{"formula": "SnVS4", "sg": "#164", "xc": "PBEsol+DMFT", "highest long-lived on-site d-electron moment in the paramagnetic (PM) phase [μB]": 0.955, "largest instantaneous d-shell magnetic moment [μB]": 1.919, "quasiparticle mass enhancement": 1.883}
{"formula": "Nb2Ti3N5", "sg": "P-6m2", "xc": "PBEsol", "net magnetization [Bohr magnetons per atom]": 0.09}
{"formula": "SmNiSi", "sg": "I41md", "xc": "HISS", "atomic volume [A^3/atom]": 18.7}
{"formula": "Mn2Mo3Pt2Ni3", "sg": "#123", "case": "-1% (110) biaxial strain", "xc": "r2SCAN", "remark": "doubtful", "net magnetization [Bohr magnetons per atom]": 0.88}
{"formula": "SrAg2GeS3Se", "sg": "#3", "xc": "PET-MAD-S 1.6 (machine-learned potential)", "atomic volume [A^3/atom]": 23.4}
{"formula": "Co6N", "sg": "P-31m", "case": "spins ferromagnetic", "xc": "WC", "net magnetization [Bohr magnetons per atom]": 1.13}
{"formula": "ZnSiPBi", "sg": "#9", "xc": "r2SCAN", "formation enthalpy [eV per atom]": -0.05}
{"formula": "C6H14N4O4Te2", "sg": "P-1", "case": "at 1 GPa", "xc": "r²SCAN+D3(BJ)", "calculated energy band gap [eV]": 1.70}
{"formula": "Rh5Cu3", "sg": "#65", "xc": "r2SCAN", "ρ_calc [g/cc]": 11.21, "mean nearest-neighbour distance [Å]": 2.612, "a [Å]": 7.468, "b-axis length [Å]": 7.528, "c [Å]": 3.716, "average Rh-site bond length (12 nearest neighbors) [Å]": 2.645}
{"formula": "YCoMn", "sg": "#51", "xc": "PET-OMat-S (machine-learned potential)", "lowest zone-centre optic mode frequency (negative when imaginary) [cm^-1]": 92.17}
{"formula": "RuCo3GeSi3", "sg": "R3", "case": "-1% biaxial strain in the (0001) plane", "xc": "AM05", "calculated energy band gap [eV]": 0.00}
{"formula": "Al2S3", "sg": "#8", "case": "constrained to the Ga2S3 lattice", "xc": "PBEsol", "electron band mass [m_e]": 0.48}
{"formula": "CaCdCu4O6", "sg": "#25", "xc": "MS-PBEl", "electronic density of states near the Fermi level (within about 0.4 eV) [states/eV per atom]": 0.282}
{"formula": "BaNiF6", "sg": "#166", "xc": "r2SCAN", "calculated minimum vertical band gap [eV]": 2.054}
{"formula": "ScTiNi2", "sg": "#123", "xc": "r2SCAN", "electronic density of states near the Fermi level (within about 0.2 eV) [states/eV per atom]": 0.890, "avg. Fermi velocity v_F [10⁵ m/s]": 3.543}
{"formula": "V6SnSi", "sg": "Pm-3", "xc": "RPA@PBEsol", "remark": "doubtful: it includes the strain energy of another functional's geometry", "formation enthalpy [eV per atom]": -0.29}